Crystal, Case, Method, Remark, Minimum distance between molybdenum atoms of the molecule and surface molybdenum atoms [Å], z-position of the precursor Mo relative to the top heavy atom of the undisturbed layer [Å], net QTAIM (Bader) charge of the adsorbed species [e]
bare (110) face of molybdenum, "MoCl5 adsorbed on a full inhibitor layer of 1-hexene (bound by BuCHCH2 → BuCHCH2*; 3.3 per nm²), less one molecule per cell,, A = 1.54 nm² per cell", r²SCAN+rVV10, "the inhibitors move aside, over an unknown barrier", 2.53, -3.2, -2.17